formula; symmetry; case; method; electron affinity χ [eV]; observed
ZrO2; P42/nmc; (100) surface, 10.8 Å film; r²SCAN; 2.05; ZrO2 (phase not stated): electron affinity = 2.07 eV